When YAcO2Cl2 in Imma is calculated with HSE06 hybrid DFT, the calculated min. direct gap is 6.30 eV. We ran HSE06 hybrid DFT on K3BP2 in Immm and found that its calculated min. direct gap is 2.60 eV. We ran r2SCAN0 on Ra2BeF6 in I4/mmm and found that its calculated min. direct gap is 10.46 eV, its density is 7.22 g cm⁻³ and its energy above the convex hull of competing phases is 153 meV per atom. We ran r2SCAN0 on RbLiCl2 in Cmcm and found that its calculated min. direct gap is 7.65 eV, its density is 2.54 g cm⁻³ and its energy above the convex hull of competing phases is -4 meV per atom. When K2HgPdF6 in Fm-3m is calculated with HSE06 hybrid DFT, the calculated min. direct gap is 2.66 eV. When Cs2TlCl3 in P-3m1 is calculated with HSE06 hybrid DFT, the calculated min. direct gap is 5.14 eV. We ran HSE06 hybrid DFT on Cs2NaGdCl6 double perovskite and found that its calculated min. direct gap is 6.32 eV. When B8 BaO is calculated with HSEsol, the calculated min. direct gap is 3.73 eV and the density is 6.45 g cm⁻³. Experiment gives BaO (NaCl type, Fm-3m) a smallest direct gap of 3.98 eV (single crystal, 2 K, direct gap at X point). Experiment gives BaO (halite, Fm-3m) a density of 6.09 g/cm³ (calculated from molar volume).